## C15H11ClO in P-1, #2
r²SCAN+rVV10 results
bulk elastic modulus: 13 GPa

## Zr2VPd9 in P4/mmm, #123
r2SCAN results
vanadium electric field gradient (V_zz): 0.54 ×10²¹ V/m²
asymmetry parameter η of the V EFG tensor: 0.00
size of the V NMR quadrupolar coupling C_Q: 0.681 MHz
highest NQR transition frequency for V: 0.146 MHz

## EuZn11 in I41/amd
r2SCAN results
N(E_F): 0.20 per eV per atom

## Pt(IO3)4 in P-1, #2
r²SCAN + SOC results
valence-band spin splitting: 0.00 meV
VB spin-splitting coefficient α: 0.00 eV Å
SOC-induced conduction-band spin splitting: 0.00 meV
CB spin-splitting coefficient α: 0.00 eV Å

## Sc3AgAu2 in P-3m1, #164
r2SCAN results
absorption cross section per unit volume of a small sphere in water from 400 to 700 nm: 26 μm²/μm³
absorption cross section per unit volume of a small sphere in water from 700 to 1350 nm: 9.9 μm²/μm³

## hydrodresserite (BaAl2(CO3)2(OH)4·3H2O)
r²SCAN+rVV10 shifted to the HSE06 gap results
refractive index extrapolated to infinite wavelength: 1.59
electronic contribution to the dielectric constant: 2.52
refractive index at 589 nm: 1.60
double refraction at long wavelengths: 0.080
Δn at 589 nm: 0.084
Abbe number V_d: 78
experiment: refractive index 1.595 (hydrodresserite, at 589 nm, greatest principal value)

## VNi4Zn in C2/m, #12
r2SCAN results
optical dielectric constant (real part, 633 nm): -8.5
imaginary dielectric function ε_2(633 nm): 34

## Ra5SrO6 in C2/m, #12
r2SCAN results
calculated energy band gap: 2.4 eV